Calculated properties

| compound | case | method | remark | result |
|---|---|---|---|---|
| reaction Al(CH3CH(CH2)CH3)(Cp)* → Al(CH3CH(CH2)CH3)* + (Cp)* on Al/Cu-terminated η2-CuAl(001) (axes b < c < a) | - | harmonic transition-state theory on rev-vdW-DF2 | this method missed its lab check on barriers | log10 of the forward rate coefficient in s⁻¹ at 200 °C 11.2; log10 of the forward rate coefficient in s⁻¹ at 300 °C 11.2; log10 of the forward rate coefficient in s⁻¹ at 400 °C 11.2; log10(k_rev/s⁻¹) at 300 °C, per site at unit coverages 7.4 |
| surface step Mo(acac)3* → Mo(CH3C(O)CC(CH3)O)(acac)2* + H* on a slab of Mo(110) carrying 1.1 preadsorbed acetylacetonate per nm² | 1.75 nm² cell, acac: acetylacetonate | harmonic transition-state theory on r²SCAN+rVV10//rev-vdW-DF2 | the same calculation in rev-vdW-DF2 missed its lab check on clean surfaces' barriers; the layer rearranges into a higher form than its reference, and a lower one may exist; the search may have missed a lower arrangement of the layer; may be too fast, as any rise to the separated fragments isn't counted | log10 of the forward rate coefficient in s⁻¹ at 200 °C 10.7; log10 of the forward rate coefficient in s⁻¹ at 300 °C 11.2; log10 of the forward rate coefficient in s⁻¹ at 400 °C 11.6; log₁₀ of the reaction probability per gas-surface collision at 300 °C, without blocking by the layer 0.0 |
| elementary step BH2N(C(CH3)(NCH3))(CH3)* → BHN(C(CH3)(NCH3))(CH3)* + H* on the (10-11) surface of ruthenium | - | harmonic transition-state theory on r²SCAN+rVV10//rev-vdW-DF2 | the same calculation in rev-vdW-DF2 missed its lab check on barriers; a lower, chelated state may have been missed | log10 of the forward rate coefficient in s⁻¹ at 200 °C 12.2; log10 of the forward rate coefficient in s⁻¹ at 300 °C 12.4; log10 of the forward rate coefficient in s⁻¹ at 400 °C 12.5 |
| reaction RhF6* → RhF5* + F* on Si-terminated MnP-type RhSi(011) (axes b < a < c) precovered with 7.6 CH3 per nm² | in-plane cell area 1.58 nm² | harmonic transition-state theory on rev-vdW-DF2 | this method missed its lab check on clean surfaces' barriers; the layer rearranges into a higher form than its reference, and a lower one may exist; the search may have missed a lower arrangement of the layer; may be too fast, as any rise to the separated fragments isn't counted | log10 of the forward rate coefficient in s⁻¹ at 200 °C 9.4; log10 of the forward rate coefficient in s⁻¹ at 300 °C 10.0; log10 of the forward rate coefficient in s⁻¹ at 400 °C 10.3 |
| the reaction NiCl2* → NiCl* + Cl* on Al/Ni-terminated NiAl(110) precovered with 7.5 Cl per nm² | 0.94 nm² cell | harmonic transition-state theory on RPBE//rev-vdW-DF2 | an adsorbed state may be short-lived; the saddle has no imaginary mode on a rigid slab; the layer rearranges into a higher form than its reference, and a lower one may exist | log10 of the forward rate coefficient in s⁻¹ at 200 °C 11.9; log10 of the forward rate coefficient in s⁻¹ at 300 °C 12.1; log10 of the forward rate coefficient in s⁻¹ at 400 °C 12.3 |
| reaction Ru(acac)2(CO)2* → Ru(acac)(CO)2* + acac* on Al-terminated RuAl(100) | acac: acetylacetonate | harmonic transition-state theory on r²SCAN+rVV10//rev-vdW-DF2 | the same calculation in rev-vdW-DF2 missed its lab check on barriers; the barrier may be far too high, as the path may not begin at the reactant's lowest pose | log10 of the forward rate coefficient in s⁻¹ at 200 °C 1.6; log10 of the forward rate coefficient in s⁻¹ at 300 °C 3.6; log10 of the forward rate coefficient in s⁻¹ at 400 °C 5.0 |
| reaction Ni(Me-amd)2* → Ni(CH3NC(CH3)NCH2)(Me-amd)* + H* on Ni/Si-terminated NiSi(111) precovered with 2.6 Si per nm² | 1.54 nm² cell, Me-amd: N,N'-dimethylacetamidinate | harmonic transition-state theory on rev-vdW-DF2 | this method missed its lab check on clean surfaces' barriers; the surface itself rearranges; the saddle has no imaginary mode on a rigid slab; DFT didn't follow the whole path; may be too fast, as any rise to the separated fragments isn't counted | log10 of the forward rate coefficient in s⁻¹ at 200 °C -10.1; log10 of the forward rate coefficient in s⁻¹ at 300 °C -6.0; log10 of the forward rate coefficient in s⁻¹ at 400 °C -3.1 |
| the reaction HCOOH* → HCO* + OH* on Ir(111) precovered with 7.8 CO per nm² | 1.03 nm² cell | harmonic transition-state theory on rev-vdW-DF2 | this method missed its lab check on clean surfaces' barriers; the layer rearranges into a higher form than its reference, and a lower one may exist | log10 of the forward rate coefficient in s⁻¹ at 200 °C 5.3; log10 of the forward rate coefficient in s⁻¹ at 300 °C 6.5; log10 of the forward rate coefficient in s⁻¹ at 400 °C 7.3; log10(k_rev/s⁻¹) at 300 °C, per site at unit coverages 10.3 |
| Al(C2H5)3* → Al(C2H5)2* + C2H5* on the (111) face of Al3Sc, Al/Sc-terminated, with 5.2 I nm⁻² preadsorbed | in-plane cell area 1.16 nm² | harmonic transition-state theory on rev-vdW-DF2 | this method missed its lab check on clean surfaces' barriers; the saddle has no imaginary mode on a rigid slab; may be too fast, as any rise to the separated fragments isn't counted | log10 of the forward rate coefficient in s⁻¹ at 200 °C 6.9; log10 of the forward rate coefficient in s⁻¹ at 300 °C 7.7; log10 of the forward rate coefficient in s⁻¹ at 400 °C 8.3 |
| transfer of the cyclo[C(CH2)CHCHCHCH] ligand from Rh(cyclo[C(CH2)CHCHCHCH])(chd)* to the Rh(111) surface, leaving Rh(chd)* | chd: 1,3-cyclohexadiene | harmonic transition-state theory on optB88-vdW//rev-vdW-DF2 | the same calculation in rev-vdW-DF2 missed its lab check on barriers; an adsorbate's ring lies on the surface, and has nearly left its metal; no saddle, as the path falls straight to the products | log10 of the forward rate coefficient in s⁻¹ at 200 °C 10.7; log10 of the forward rate coefficient in s⁻¹ at 300 °C 11.1; log10 of the forward rate coefficient in s⁻¹ at 400 °C 11.3 |
| adsorbed SiF3N(CH3)2 splitting into adsorbed N(CH3)2 and SiF3 on the C54-TiSi2(131) slab (Si/Ti-terminated, axes a < b < c) | - | harmonic transition-state theory on r²SCAN+rVV10//rev-vdW-DF2 | the same calculation in rev-vdW-DF2 missed its lab check on barriers; DFT didn't follow the whole path | log10 of the forward rate coefficient in s⁻¹ at 200 °C 9.5; log10 of the forward rate coefficient in s⁻¹ at 300 °C 10.0; log10 of the forward rate coefficient in s⁻¹ at 400 °C 10.3; log10(k_rev/s⁻¹) at 300 °C, per site at unit coverages 1.9; log₁₀ of the surface reaction probability per collision from the gas phase at 300 °C 0.0 |
| SiH4* + F* → SiH3* + HF* step on the (0001) surface of Ti5Si3 with mixed Si/Ti termination | - | harmonic transition-state theory on optB88-vdW//rev-vdW-DF2 | the same calculation in rev-vdW-DF2 missed its lab check on barriers; the program warned about an electronic state; a lower path, on which other bonds change too, may exist; a much lower path may exist | 200 °C forward rate constant per site at unit coverages, log10(k/s⁻¹) -18.5; 300 °C forward rate constant per site at unit coverages, log10(k/s⁻¹) -12.9; 400 °C forward rate constant per site at unit coverages, log10(k/s⁻¹) -8.9; log10(k_rev/s⁻¹) at 300 °C, per site at unit coverages 7.3 |
| conversion of surface-bound SiI3N(C(CH3)(NCH(CH3)2))(CH(CH3)2) to surface-bound SiI2N(C(CH3)(NCH(CH3)2))(CH(CH3)2) plus one iodine adatom on the cobalt/silicon-terminated (110) face of CoSi2 | - | harmonic transition-state theory on optB88-vdW//rev-vdW-DF2 | the same calculation in rev-vdW-DF2 missed its lab check on barriers; a lower, chelated state may have been missed; further bonds break past the saddle | log10 of the forward rate coefficient in s⁻¹ at 200 °C 9.5; log10 of the forward rate coefficient in s⁻¹ at 300 °C 10.2; log10 of the forward rate coefficient in s⁻¹ at 400 °C 10.7 |
| dissociation of adsorbed Al(C2H5)2F into Al(C2H5)2* and F* on Al-terminated Ni2Al3(10-11) | - | harmonic transition-state theory on rev-vdW-DF2 | this method missed its lab check on barriers | log10 of the forward rate coefficient in s⁻¹ at 200 °C 6.6; log10 of the forward rate coefficient in s⁻¹ at 300 °C 7.6; log10 of the forward rate coefficient in s⁻¹ at 400 °C 8.4; log10(k_rev/s⁻¹) at 300 °C, per site at unit coverages 8.5; log₁₀ of the surface reaction probability per collision from the gas phase at 300 °C 0.0 |
| CF2C(O)CHC(CF)O* → CC(O)CHC(CF2)O* + F* on Al/Cu-terminated θ-CuAl2(101) | - | harmonic transition-state theory on RPBE//rev-vdW-DF2 | - | log10 of the forward rate coefficient in s⁻¹ at 200 °C 10.0; log10 of the forward rate coefficient in s⁻¹ at 300 °C 10.5; log10 of the forward rate coefficient in s⁻¹ at 400 °C 10.8; log10(k_rev/s⁻¹) at 300 °C, per site at unit coverages -8.3 |
| CH2CH(CH)O(a) → CH2CHO(a) + CH(a) on the platinum (111) surface | - | harmonic transition-state theory on optB88-vdW//rev-vdW-DF2 | the same calculation in rev-vdW-DF2 missed its lab check on barriers | log10 of the forward rate coefficient in s⁻¹ at 200 °C 7.7; log10 of the forward rate coefficient in s⁻¹ at 300 °C 8.7; log10 of the forward rate coefficient in s⁻¹ at 400 °C 9.5; log10(k_rev/s⁻¹) at 300 °C, per site at unit coverages -3.8 |